First-principles data

HISS gives an O vacancy with 2 N in place of 2 O beside it near the interface of amorphous Al2O3 on amorphous InGaZn4O7 (at a depth of 0.1 Å in amorphous Al2O3 from interface 1) (remark: one site in one model; a metastable level in HSE06; the defect moves or rebonds away from this site; includes a wider rearrangement of the stack; the same calculation in HSE06 missed its lab check) a transition level above valence band of amorphous InGaZn4O7 (+3/+2) of 2.53 eV, a transition level above valence band of amorphous InGaZn4O7 (+2/+1) of 3.26 eV and a transition level above valence band of amorphous InGaZn4O7 (+1/0) of 1.63 eV.